Simulation summary

Crystal	Symmetry	System	Theory	Remark	Result
4H-SiC	P63mc	vacancy of Si next to interstitial F, 4H polytype, charge -3, Cs symmetry, atom: the defect's F, with 1 C as neighbours	r2SCAN meta-GGA	-	on-site IFC along the stiffest principal axis (rest of the lattice fixed) 33.9 eV/Å²; self-force constant along the middle principal axis with the rest of the lattice frozen 3.93 eV/Å²; smallest eigenvalue of the on-site force-constant matrix with all other atoms held fixed 2.66 eV/Å²
rock salt magnesium oxide	-	defect pair of nitrogen on the oxygen site and nitrogen on the oxygen site (NO–NO), charge +4, C2v symmetry, atom: the other of the defect's two N, with 1 N and 4 Mg as neighbours	r2SCAN meta-GGA	-	on-site IFC along the stiffest principal axis (rest of the lattice fixed) 118.7 eV/Å²; self-force constant along the middle principal axis with the rest of the lattice frozen 6.52 eV/Å²; smallest eigenvalue of the on-site force-constant matrix with all other atoms held fixed 2.64 eV/Å²
cubic diamond (carbon)	-	nitrogen interstitial (N_i), charge -1, C2v symmetry, atom: the defect's N, with 3 C as neighbours	r2SCAN meta-GGA	-	on-site IFC along the stiffest principal axis (rest of the lattice fixed) 100.7 eV/Å²; self-force constant along the middle principal axis with the rest of the lattice frozen 74.0 eV/Å²; smallest eigenvalue of the on-site force-constant matrix with all other atoms held fixed 12.1 eV/Å²
2H-tungsten disulfide	-	defect pair of nitrogen on the sulfur site and a sulfur vacancy defect (NS–VS), 2H polytype, at the measured lattice, charge +1, C3v symmetry, atom: the defect's N, with 3 W as neighbours	r2SCAN meta-GGA	-	on-site IFC along the stiffest principal axis (rest of the lattice fixed) 27.6 eV/Å²; self-force constant along the middle principal axis with the rest of the lattice frozen 27.3 eV/Å²; smallest eigenvalue of the on-site force-constant matrix with all other atoms held fixed 10.6 eV/Å²
cubic Y2O3	Ia-3	Ge on Y's site next to Si on Y's site, charge +2, C1 symmetry, atom: the defect's Si, with 4 O as neighbours	r2SCAN meta-GGA	-	on-site IFC along the stiffest principal axis (rest of the lattice fixed) 36.7 eV/Å²; self-force constant along the middle principal axis with the rest of the lattice frozen 36.1 eV/Å²; smallest eigenvalue of the on-site force-constant matrix with all other atoms held fixed 31.7 eV/Å²
theta-aluminum oxide	-	defect pair of silicon on the aluminum site and silicon on the aluminum site (SiAl–SiAl), charge 0, Cs symmetry, atom: the other of the defect's two Si, with 4 O and 1 Si as neighbours	r2SCAN meta-GGA	-	on-site IFC along the stiffest principal axis (rest of the lattice fixed) 32.1 eV/Å²; self-force constant along the middle principal axis with the rest of the lattice frozen 28.6 eV/Å²; smallest eigenvalue of the on-site force-constant matrix with all other atoms held fixed 20.6 eV/Å²
zinc-blende SiGe	F-43m	interstitial O next to interstitial O, an ordered alloy, charge 0, Cs symmetry, atom: one of the defect's two O, with 1 Si and 1 Ge as neighbours	r2SCAN meta-GGA	-	on-site IFC along the stiffest principal axis (rest of the lattice fixed) 44.4 eV/Å²; self-force constant along the middle principal axis with the rest of the lattice frozen 10.5 eV/Å²; smallest eigenvalue of the on-site force-constant matrix with all other atoms held fixed 2.03 eV/Å²
bromellite (beryllium oxide)	-	defect pair of boron on the beryllium site and boron on the beryllium site (BBe–BBe), charge -1, C1 symmetry, atom: the defect's B with the longer distance to its nearest O, with 2 O and 1 B as neighbours	r2SCAN meta-GGA	-	on-site IFC along the stiffest principal axis (rest of the lattice fixed) 39.5 eV/Å²; self-force constant along the middle principal axis with the rest of the lattice frozen 22.2 eV/Å²; smallest eigenvalue of the on-site force-constant matrix with all other atoms held fixed 12.1 eV/Å²
h-boron nitride	P63/mmc, no. 194	defect pair of nitrogen on the boron site and oxygen on the nitrogen site (NB–ON), at the measured lattice, charge -1, Cs symmetry, atom: the defect's O, with 2 B as neighbours	r2SCAN meta-GGA	-	on-site IFC along the stiffest principal axis (rest of the lattice fixed) 51.3 eV/Å²; self-force constant along the middle principal axis with the rest of the lattice frozen 27.0 eV/Å²; smallest eigenvalue of the on-site force-constant matrix with all other atoms held fixed 7.83 eV/Å²
monoclinic zirconium dioxide	-	defect pair of silicon on the zirconium site and an oxygen vacancy defect (SiZr–VO), charge +2, at a 4-fold site of O and a 3-fold site of O, C1 symmetry, atom: the defect's Si, with 4 O as neighbours	r2SCAN meta-GGA	-	on-site IFC along the stiffest principal axis (rest of the lattice fixed) 37.2 eV/Å²; self-force constant along the middle principal axis with the rest of the lattice frozen 34.5 eV/Å²; smallest eigenvalue of the on-site force-constant matrix with all other atoms held fixed 30.4 eV/Å²
rutile tin dioxide	P42/mnm, no. 136	defect pair of nitrogen on the oxygen site and niobium on the tin site (NO–NbSn), charge 0, Cs symmetry, atom: the defect's N, with 1 Nb and 2 Sn as neighbours	r2SCAN meta-GGA	-	on-site IFC along the stiffest principal axis (rest of the lattice fixed) 35.3 eV/Å²; self-force constant along the middle principal axis with the rest of the lattice frozen 16.7 eV/Å²; smallest eigenvalue of the on-site force-constant matrix with all other atoms held fixed 6.41 eV/Å²
wurtzite gallium nitride	P63mc, no. 186	defect pair of boron on the gallium site and interstitial nitrogen (B_Ga–N_i), charge +3, Cs symmetry, atom: the defect's B, with 3 N as neighbours	r2SCAN meta-GGA	-	on-site IFC along the stiffest principal axis (rest of the lattice fixed) 39.6 eV/Å²; self-force constant along the middle principal axis with the rest of the lattice frozen 39.1 eV/Å²; smallest eigenvalue of the on-site force-constant matrix with all other atoms held fixed 15.9 eV/Å²
InGaZnO4 (IGZO)	P2/m, no. 10	defect pair of aluminum on the gallium site and a gallium vacancy defect (AlGa–VGa), Ga and Zn ordered in rows, charge -3, C1 symmetry, atom: the defect's Al, with 5 O as neighbours	r2SCAN meta-GGA	-	on-site IFC along the stiffest principal axis (rest of the lattice fixed) 31.8 eV/Å²; self-force constant along the middle principal axis with the rest of the lattice frozen 22.7 eV/Å²; smallest eigenvalue of the on-site force-constant matrix with all other atoms held fixed 11.6 eV/Å²
wurtzite aluminum nitride	-	defect pair of beryllium on the aluminum site and sulfur on the nitrogen site (BeAl–SN), charge +1, Cs symmetry, atom: the defect's Be, with 2 N and 1 S as neighbours	r2SCAN meta-GGA	-	on-site IFC along the stiffest principal axis (rest of the lattice fixed) 21.4 eV/Å²; self-force constant along the middle principal axis with the rest of the lattice frozen 13.5 eV/Å²; smallest eigenvalue of the on-site force-constant matrix with all other atoms held fixed 4.84 eV/Å²
ZrSiO4	I41/amd	P on Si's site next to Y on Zr's site, charge 0, C2v symmetry, atom: the defect's P, with 4 O as neighbours	r2SCAN meta-GGA	-	on-site IFC along the stiffest principal axis (rest of the lattice fixed) 73.1 eV/Å²; self-force constant along the middle principal axis with the rest of the lattice frozen 62.4 eV/Å²; smallest eigenvalue of the on-site force-constant matrix with all other atoms held fixed 54.7 eV/Å²
cubic Sc2O3	Ia-3	Al on Sc's site next to F on O's site, charge 0, C1 symmetry, atom: the defect's Al, with 5 O and 1 F as neighbours	r2SCAN meta-GGA	-	on-site IFC along the stiffest principal axis (rest of the lattice fixed) 18.4 eV/Å²; self-force constant along the middle principal axis with the rest of the lattice frozen 15.1 eV/Å²; smallest eigenvalue of the on-site force-constant matrix with all other atoms held fixed 12.1 eV/Å²
HfO2 (hafnia)	Pca21, no. 29	defect pair of the hydrogen interstitial and interstitial oxygen (H_i–O_i), charge -3, C1 symmetry, atom: the defect's H, with 3 Hf and 3 O as neighbours	r2SCAN meta-GGA	-	on-site IFC along the stiffest principal axis (rest of the lattice fixed) 10.5 eV/Å²; self-force constant along the middle principal axis with the rest of the lattice frozen 6.05 eV/Å²; smallest eigenvalue of the on-site force-constant matrix with all other atoms held fixed 3.40 eV/Å²; harmonic zero-point energy difference (H minus D) 70 meV
ZnTe	F-43m	interstitial H, charge -1, C2v symmetry, atom: the defect's H, with 2 Zn as neighbours	r2SCAN meta-GGA	-	on-site IFC along the stiffest principal axis (rest of the lattice fixed) 6.97 eV/Å²; self-force constant along the middle principal axis with the rest of the lattice frozen 4.62 eV/Å²; smallest eigenvalue of the on-site force-constant matrix with all other atoms held fixed 1.70 eV/Å²; harmonic zero-point energy difference (H minus D) 57 meV
cubic BAs	F-43m	C on As's site next to a vacancy of B, charge -1, C3v symmetry, atom: the defect's C, with 3 B as neighbours	r2SCAN meta-GGA	the ground state's spin is unsure; another spin is lower in r2SCAN	on-site IFC along the stiffest principal axis (rest of the lattice fixed) 23.1 eV/Å²; self-force constant along the middle principal axis with the rest of the lattice frozen 23.1 eV/Å²; smallest eigenvalue of the on-site force-constant matrix with all other atoms held fixed 10.5 eV/Å²